Crystal; System; Theory; Remark; Log10 of the net rate per site in s⁻¹, ignoring competing reactions (150 °C); Log10 of the net rate per site in s⁻¹, ignoring competing reactions (250 °C); Log10 of the net rate per site in s⁻¹, ignoring competing reactions (350 °C)
Ru(0001) surface covered by disordered RuO2 with 3.8 OH/nm² (Ru native-oxide model); "reaction O-[C3H9Si]* + Hf(NMe2)4 → O-Hf(NMe2)3* + [C3H9Si]NMe2 (Hf(NMe2)4 = tetrakis(dimethylamido)hafnium) at a full inhibitor layer of (dimethylamino)trimethylsilane (bound by SiMe3(NMe2) + H* → SiC3H9* + C2H7N; 2.5 per nm²), less one molecule per cell,, 1.57 nm² cell, gas at 10 Pa"; transition-state theory on r2SCAN+rVV10; "not checked against measurements; from a constrained structure, not a true saddle; its electronic state is in doubt; one patch of a glass that a learned potential made; other bonds change too; the top may be a constrained point on the way into the layer; with estimated vibrations"; -23.8; -20.2; -17.8